Computed values

Calculations on Sn substituting for Ti in HfTiSe2Te2 in P3m1 (1 in 4) with DFT (PBE) yield an electronic DOS in a window of about ±0.4 eV centered on the Fermi energy of 0.295 states/eV per atom. Calculations on 1T'-MoTe2 with SCAN yield an electronic DOS in a window of about ±0.4 eV centered on the Fermi energy of 0.291 states/eV per atom. Calculations on monoclinic Ga4In2As3N3 in Cm with DFT (PBE) yield an electronic DOS in a window of about ±0.4 eV centered on the Fermi energy of 0.072 states/eV per atom and a mixing energy relative to InGa2N3 and InGa2As3 in the Cmc21 structure of 187.5 meV atom⁻¹. With DFT (r2SCAN), we obtain for monoclinic TaAsO in P21/c an electronic DOS in a window of about ±0.4 eV centered on the Fermi energy of 0.339 states/eV per atom. Calculations on trigonal SnTi3S8 in P-3m1 with PBE+rVV10L yield an electronic DOS in a window of about ±0.4 eV centered on the Fermi energy of 0.203 states/eV per atom. Calculations on monoclinic HfY in C2/m with DFT (PBEsol) yield an electronic DOS in a window of about ±0.4 eV centered on the Fermi energy of 1.190 states/eV per atom, a directionally averaged bare plasma frequency of 3.266 eV, a direction-averaged resistivity scaling figure of merit (ρ_0λ) of 14.32 10⁻¹⁶ Ω m² and a ΔH_mix from the P63/mmc end members Y and Hf of 146.6 meV atom⁻¹. With DFT (PBEsol), we obtain for Nb2CN in P-3m1 an electronic DOS in a window of about ±0.4 eV centered on the Fermi energy of 0.401 states/eV per atom. With DFT (PBE), we obtain for a neutral N-on-C antisite defect in trigonal Zr2HfCN2 in P-3m1 (24-atom cell) an electronic DOS in a window of about ±0.4 eV centered on the Fermi energy of 0.299 states/eV per atom. With PBE+rVV10L, we obtain for N replacing C in orthorhombic CrCTe in Pmn21 (25% N) an electronic DOS in a window of about ±0.4 eV centered on the Fermi energy of 0.435 states/eV per atom, a spin polarization near E_F of 54.59 %, a net magnetic moment of the simulation cell (spin only) of 9.777 Bohr magnetons and a maximum local spin moment of 2.656 Bohr magnetons. With DFT (PBE), we obtain for Sb replacing Si (3-fold site) in trigonal Si2CGe in P3m1 (1 in 18) an electronic DOS in a window of about ±0.4 eV centered on the Fermi energy of 0.159 states/eV per atom. Calculations on Ge replacing Si in FeB-type TiSi (6.25% Ge) with rSCAN yield an electronic DOS in a window of about ±0.4 eV centered on the Fermi energy of 0.364 states/eV per atom. With DFT (PBE), we obtain for pyrite-type AuSb2 an electronic DOS in a window of about ±0.4 eV centered on the Fermi energy of 0.441 states/eV per atom. With vdW-DF, we obtain for a neutral Sb-on-Pt antisite defect in half-Heusler PtMgSb in F-43m (24-atom cell) an electronic DOS in a window of about ±0.4 eV centered on the Fermi energy of 0.293 states/eV per atom. Calculations on the neutral W vacancy (site 2 of 2) in monoclinic AgW3 in P2/m (24-atom cell) with DFT (PBEsol) yield an electronic DOS in a window of about ±0.4 eV centered on the Fermi energy of 0.697 states/eV per atom. Calculations on Au replacing Pt (next to 9 Pt and 3 Ru) in hexagonal Pt3Ru5 in P-6m2 (8.33% Au) with r2SCAN+rVV10 yield an electronic DOS in a window of about ±0.4 eV centered on the Fermi energy of 0.971 states/eV per atom. With DFT (PBEsol), we obtain for hexagonal Cu3Co3NbTa in P-6m2 an electronic DOS in a window of about ±0.4 eV centered on the Fermi energy of 0.759 states/eV per atom.